First-principles data

- gas-phase reaction GaCl2(SMe) → GaCl2 + SMe: a collision-limit estimate on ωB97M(2)//PBE0-D3(BJ) (remark: not checked against measurements) log10 of an upper bound on the high-pressure rate constant in s⁻¹ (200 °C) -17.1, log10 of an upper bound on the high-pressure rate constant in s⁻¹ (300 °C) -10.8, log10 of an upper bound on the high-pressure rate constant in s⁻¹ (400 °C) -6.5
- the aqueous equilibrium C5H10NO2⁺ ⇌ C5H9NO2 + H⁺, ligand, in any protonation state: L-prolinate: ωB97M-V/SMD//B3LYP-D4 with no outer waters and a literature proton hydration energy (remark: this method missed its lab check; the method's mean absolute error on like measurements is 3.0 log units) pKa at 25 °C 0.5, standard Gibbs energy of reaction at 25 °C 3.1 kJ/mol